Compound	Symmetry	System	Method	Remark	a$_{iso}$(²⁷Al) [MHz]	²⁷Al dipolar hyperfine coupling b (A$_{∥}$ = a$_{iso}$ + 2b) [MHz]
wurtzite aluminium nitride	P6$_{3}$mc	sulfur–hafnium complex (S$_{\mathrm{N}}$–Hf$_{\mathrm{Al}}$), charge 0, spin 1, about C3v symmetry, nucleus: Al with 4 N at 1.84 to 1.91 Å, 3.2 Å from the atom with the most spin, mean of 6 alike	DD-PBE0 on HSE06 geometries	the isotropic part lacks core polarization	2.42	-0.62
α-aluminium oxide	-	tantalum interstitial defect (Ta$_{\mathrm{i}}$), charge +2, spin 1/2, about Ci symmetry, nucleus: Al with 6 O at 1.80 to 2.00 Å, 2.91 Å from the atom with the most spin, mean of 2 alike	DFT-HSE06	this charge is never the stable one; the isotropic part lacks core polarization	12.2	0.68